* amorphous InGaZnO4 (cooled at 3 K/ps), H atom (neighbours Ga at 1.54 Å (which has 3 O); nearest O at 2.37 and 2.49 Å) at an O vacancy holding one H (charge -1; as H on metal; the missing O was bonded to 2 Ga and 1 Zn; nearest metals Ga at 1.6 Å, Zn at 1.7 Å, Ga at 2.1 Å, Ga at 3.1 Å and Zn at 3.5 Å): LAK on r2SCAN geometries (remark: such values missed their lab check, which had only other elements; a learned potential made the glass; it may ionize in a larger cell; metals trap two of the electrons, and in HSE06 such forms are almost never as stable as charge +1) quadrupole coupling C_Q of ²H 0.080 MHz, field-gradient asymmetry η 0.12